Computed values

N on O's site near the interface of Al2O3 on Al0.25Ga0.75N(0001), 0.7 Å into the amorphous Al2O3 from interface 1, the Ga face, (0001), of Al0.25Ga0.75N against Al2O3, at a site bonded to 2 Al + 1 Ga | r2SCAN (remark: one site in one model; the same calculation in HSE06 missed its lab check) | defect transition level (0/-1) above EV of Al₀.₂₅Ga₀.₇₅N 1.90 eV
nitrogen-vacancy–hydrogen complex near the interface of Si₃N₄-capped polar Al₀.₂₅Ga₀.₇₅N, 1.2 Å into the amorphous Si3N4 from interface 1, the metal face, (0001), of Al0.25Ga0.75N against Si3N4 | r2SCAN (remark: one site in one model; a metastable level in HSE06; the passivant doesn't stay bonded at the defect; its depth differs with its charge; the same calculation in HSE06 missed its lab check) | defect transition level (+2/+1) above EV of Al₀.₂₅Ga₀.₇₅N 1.83 eV
N substituting for O near the SiO₂/Al₀.₂₅Ga₀.₇₅N interfaces on both polar faces, 2.5 Å into the amorphous SiO2 from interface 2, the N face, (000-1), of Al0.25Ga0.75N against SiO2, at a site bonded to 2 Si | r2SCAN (remark: one site in one model; includes a wider rearrangement of the stack; not converged with the cell's size; the same calculation in HSE06 missed its lab check) | defect transition level (+2/+1) above EV of Al₀.₂₅Ga₀.₇₅N 0.19 eV